* amorphous InGaZnO4, O atom (bonded to 2 In and 2 Ga at 1.84 to 2.33 Å), defect-free, quenched sample 6: DFT-r2SCAN (remark: such values missed their lab check; a learned potential made the glass) ¹⁷O quadrupole coupling C_Q (eQV_zz/h) -3.47 MHz, quadrupolar asymmetry parameter ηQ 0.81